transition-state theory on optB88-vdW//r2SCAN+rVV10 run on amorphous SiO2 surface bearing 4.1 OH groups per nm², reaction O-[C6H15Si]* + Hf(NMe2)4 → O-Hf(NMe2)3* + [C6H15Si]NMe2 (Hf(NMe2)4 = tetrakis(dimethylamido)hafnium) at a full inhibitor layer of butyl(dimethylamino)dimethylsilane (bound by SiMe2(nBu)(NMe2) + H* → SiC6H15* + C2H7N; 2.1 per nm²), less one molecule per cell,, 1.45 nm² cell, gas at 10 Pa (remark: not checked against measurements; an unconfirmed saddle; one patch of a glass that a learned potential made; the slab has a lower form; with estimated vibrations) finished: log10 of net reaction events per site per second at 150 °C, disregarding competing reactions = -16.0, log10 of net reaction events per site per second at 250 °C, disregarding competing reactions = -13.2, log10 of net reaction events per site per second at 350 °C, disregarding competing reactions = -11.9